amorphous HfO2 with 6.7 OH per 100 Å² of surface, reaction O-H* + Hf(MeCp)2Me2 → O-Hf(MeCp)2Me* + CH4 (Hf(MeCp)2Me2 = dimethylbis(methylcyclopentadienyl)hafnium) at a full inhibitor layer of (dimethylamino)trimethylsilane (bound by SiMe3(NMe2) + H* → SiC3H9* + C2H7N; 2.5 per nm²), A = 1.19 nm², P = 10 Pa by transition-state theory on optB88-vdW//r2SCAN+rVV10 (remark: not checked against measurements; a surface atom is drawn up, over an unknown barrier; one patch of a glass that a learned potential made; with estimated vibrations) -> Ea for desorption of the gaseous product (Arrhenius, 250 °C) 0.21 eV, log10 of the rate coefficient for desorption of the gaseous product in s⁻¹ at 250 °C 10.9
AlN(0001) with 0.75 ML OH and 0.25 ML H2O on the top-layer Al atoms, band of the O-H stretch of weakly hydrogen-bonded OH bonded to Al (the lower in wavenumber of 2 such; 5 modes per cell), computational cell 1.0 nm² in area by DFT-PBEsol (remark: not checked against measurements; the slab has an unscreened polarization field; rough, from few k-points) -> sum of the two in-plane components of the infrared intensity per cell 1200 km/mol
adsorbed CF2C(O)CHC(CF3)O on Al-terminated θ-CuAl2(001) by rev-vdW-DF2 (remark: this method missed its lab check) -> formation energy w.r.t. H2O(g) + CH4(g) + HF(g) + H2(g) 6.24 eV
cubic ZrHg3 in No. 221, after r2SCAN structural relaxation by r2SCAN+SOC + Boltzmann transport with a constant mean free path (remark: not checked against measurements; the lattice has imaginary phonons at 295 K in one or more functionals) -> relative resistivity change in a transverse magnetic field (orbital effect, averaged over three axes, B times mean free path of 100 T nm) 0.78 %, relative resistivity change in a transverse magnetic field (orbital effect, averaged over three axes, B times mean free path of 1000 T nm) 27 %, longitudinal orbital MR ratio [ρ(B) − ρ(0)]/ρ(0) at Bℓ = 100 T nm, three-axis mean 0.35 %, longitudinal orbital MR ratio [ρ(B) − ρ(0)]/ρ(0) at Bℓ = 1000 T nm, three-axis mean 11 %
Os–Pb pair (neutral atoms, isolated), lowest electronic state found, relative to the separated-atom limit by scalar-relativistic ωB97M-V (remark: not checked against measurements; lacks spin-orbit coupling, which matters here) -> interaction energy at a separation of 2 Å 2.139 eV, interaction energy at a separation of 2.2 Å -1.158 eV, interaction energy at a separation of 2.4 Å -2.142 eV
clean p(2×2)-reconstructed Si(100) surface with asymmetric dimers, reaction SiHCl3 → SiHCl2* + Cl*, 1.18 nm² of surface per supercell by r2SCAN+rVV10 -> Si-Si separation at the saddle point (bond formed in the reaction) 3.04 Å, dTS(Cl–Si) of the bond formed in the reaction 2.39 Å, dTS(Si–Cl) of the bond cleaved in the reaction 2.16 Å, lower bound on ν_imag of the transition state 87 cm^-1, zero-point energy of the transition state less that of the separated reactants 0.00 eV
gas-phase reaction MgMeCl → MgCl + Me by PBE0-D3(BJ) (remark: not checked against measurements) -> bond dissociation energy at 298 K (as an enthalpy) 254.8 kJ/mol, reaction entropy ΔSr (298 K, 1 bar) 140 J/(mol K)
cubic W (tungsten) in No. 229, (112)[-1-11] shear with a fixed superimposed hydrostatic pressure of 4 GPa, other stresses relaxed to their hydrostatic values, stress and strain in excess of the hydrostatic preload by DFT (r2SCAN) -> strain enthalpy at 19.2% shear strain 248.7 meV/atom, strain enthalpy at 21% shear strain 282.0 meV/atom
amorphous In-Ga-Zn-O (In:Ga:Zn = 2:1:1), In atom (bonded to 6 O; 3.15 Å from the defect) at interstitial H (charge -1; as H on metal; nearest metals Zn at 1.7 Å, In at 2.0 Å, Ga at 2.7 Å, In at 3.2 Å and In at 3.3 Å) by DFT (r2SCAN) (remark: such values missed their lab check, which had only other elements; a learned potential made the glass; usually not the lowest form at this charge) -> C_Q (e²qQ/h) of ¹¹⁵In 207 MHz, electric-field-gradient (EFG) asymmetry η 0.85
elementary step HCHO* + * → CH2* + O* on Rh(211) by harmonic transition-state theory on r2SCAN+rVV10//rev-vdW-DF2 (remark: the same calculation in rev-vdW-DF2 missed its lab check on barriers; the slab's lower magnetic state isn't used) -> decadic logarithm of the forward rate coefficient in s⁻¹ at 200 °C 3.2, decadic logarithm of the forward rate coefficient in s⁻¹ at 300 °C 4.8, decadic logarithm of the forward rate coefficient in s⁻¹ at 400 °C 6.0, log10 of the reverse rate coefficient in s⁻¹ per surface site at 300 °C, for unit coverages of the reacting species 1.6, log10 of the reactive uptake coefficient per gas-surface collision at T = 300 °C 0.0
reaction GaH2(NH2)⁺(g) → GaH(NH2)(g) + H⁺(g) by ωB97M-V//ωB97X-D3(BJ) (remark: not checked against measurements) -> dissociation energy D_0 7.76 eV
regular Si-O bond near the interface of SiO2 on the polar faces of 4H-SiC, 0.1 Å into the amorphous SiO2 from interface 1, the Si face, (0001), of 4H-SiC against SiO2, total charge 0, reaction: Si-O + H2 → Si-H + H-O by r2SCAN+rVV10 (remark: one path at one site in one model; not checked against measurements) -> reverse activation energy 0.78 eV